Computed values

r2SCAN predicts that Ga2Al3Sb5 in C2 has a mean distance from the Sb site to its 4 nearest neighbours of 2.669 Å. r2SCAN predicts that Be2SbN3 in No. 36 (on the lattice of Be2PN3) (remark: doubtful: two programs disagree under PBEsol) has a mean distance from the Sb site to its 4 nearest neighbours of 1.926 Å. r2SCAN predicts that In4N3Sb in Pm has a mean distance from the Sb site to its 4 nearest neighbours of 2.715 Å. r2SCAN predicts that GaSb2BP4 in Pm has a mean distance from the Sb site to its 4 nearest neighbours of 2.815 Å.